* Ag2CdSiS4 (space group I-42m): HISS conduction-band effective mass 0.24 m_0
* kesterite Cu2CdGeS4 (space group I-4): vdW-DF-C09 conduction-band effective mass 0.08 m_0
* CsKSe (space group F-43m): DFT-PBEsol conduction-band effective mass 0.33 m_0
* Cs2SeN2 (space group R-3m): MS-PBEl conduction-band effective mass 1.51 m_0
* ordered BaScAgSe0.5S2.5 (space group Cm): DFT-PBEsol conduction-band effective mass 0.50 m_0
* Sc2YAlN4 (space group P4mm): HLE17 conduction-band effective mass 0.33 m_0
* ordered Ba2PCl0.5Br0.5 (space group P2/m): DFT-PBEsol (remark: doubtful) conduction-band effective mass 0.45 m_0
* SnPbTi2O6 (space group I4mm): mBJ (remark: doubtful) conduction-band effective mass 1.30 m_0
* Cs2Au2TiS4 (space group C222): TASK conduction-band effective mass 0.74 m_0
* ordered LaI0.5Br2.5 (space group Cm): rVV10 conduction-band effective mass 1.68 m_0
* Sr3ZnN2O (space group P4/mmm): DFT-PBEsol conduction-band effective mass 0.54 m_0
* ordered Al0.5Ga0.5P0.5As0.25Sb0.25 (space group Pmm2): HISS conduction-band effective mass 0.28 m_0